HISS run on H_i in a-InGaZnO4 (quench rate 3 K/ps), N = 168 atoms, sample 6 (remark: a learned potential made the glass; not checked against measurements) finished: energy below the CB edge at which the formation energies of the most stable +1 site and the most stable -1 site cross (hydride only for charge -1) = -0.80 eV, E_CBM − ε(+1/-1), each charge state in its own ground-state site = -0.52 eV